First-principles data

InSc2AlO6 in R3 / HSE06 (remark: doubtful: it includes the strain energy of another functional's geometry) / formation energy referenced to the R3 phases of InSc3O6 and InAl3O6 18.52 meV atom⁻¹